Computed values

* SiHCl3* → SiHCl2* + Cl* on Ru(0001): RPBE//rev-vdW-DF2 (remark: not checked against measurements) reaction energy at infinite separation of the adsorbed species -2.73 eV
* surface reaction Ta(NH2)Br(ads) + H(ads) → Ta(NH2)(ads) + HBr(ads) on N-terminated ε-TaN(10-11): RPBE//rev-vdW-DF2 (remark: this method puts whole depositions too far uphill) reaction energy at infinite separation of the adsorbed species 3.03 eV
* hydroxylated monoclinic HfO2(-111), with 2.3 terminal OH and 2.3 bridging OH per nm², C atom (in C13H17HfO; bonded to H, 2 C and Hf; one of 8 alike) of the adsorbed product of the step O-H* + Hf(MeCp)2Me(OMe) → O-Hf(MeCp)2(OMe)* + CH4, coverage 0.76 per nm²: PBEsol ΔSCF on r2SCAN+rVV10 geometries (remark: not checked against measurements; the product may have lower forms) core-level C 1s binding-energy shift (relative to C bonded to H, 2 C and Hf in gaseous Hf(MeCp)2Me(OMe), 1.42, 1.42 and 2.50 Å from its heavy neighbours) -0.11 eV
* reaction of TaI5 with SiH2Cl2 to form Ta(SiHCl2)I4 and HI in the gas phase: ωB97M-V//ωB97X-D3(BJ) (remark: not checked against measurements) activation enthalpy ΔH‡ at 298 K for the singlet pathway from isolated reactants 106.4 kJ mol⁻¹
* bare Si0.5Ge0.5(100) slab whose surface dimers are buckled with p(2×2) periodicity, Si2H6 adsorbed, 1.22 nm² slab cell, gas phase at 10 Pa: transition-state theory on rev-vdW-DF2//r2SCAN+rVV10 (remark: not checked against measurements; one random arrangement of the alloy) log10 θeq of the intact molecule at 250 °C, neglecting reactions -7.1
* Cl⁺ fragment ion production via e⁻ + CoCl2(OH2) → CoCl(OH2) + Cl⁺ + 2e⁻ in the gas phase: B2GP-PLYP-D3(BJ)//ωB97X-D3(BJ) (remark: not checked against measurements; spin-contaminated) thermochemical threshold at 0 K 16.60 eV
* antipolar Pbca-ZrO2 with 6.25% of the host cations replaced by gadolinium and 1.56% of the oxygen sites left vacant to compensate, polar-phase (111) in-plane lattice, ε∥ = -1%, this phase in its lowest-energy epitaxial orientation, single quasirandom Zr30Gd2O63 supercell: r2SCAN+rVV10 (remark: not checked against measurements) short lattice constant of the pseudocubic cell 5.040 Å, intermediate axis length of the pseudocubic unit cell 5.101 Å, largest pseudocubic lattice parameter 5.255 Å
* Na in place of Li at the 180° domain wall on (11-20) in R3c LiNbO3, the Y wall, charge 0, defect at (0.25, 0.25, 0.25) of the non-polar parent's rhombohedral cell, one defect per 82 Å² of wall: LDA on r2SCAN+rVV10 geometries (remark: not checked against measurements) energy barrier for the DW to step through the point defect, easy direction of motion 0.135 eV, activation energy of the single wall step that crosses the defect, taken in the harder direction 0.192 eV, overall migration barrier of the domain wall past the defect in the easier direction 0.192 eV, overall energy barrier for the domain wall to pass the defect, harder direction 0.209 eV, clean-wall barrier for an equal wall area 0.141 eV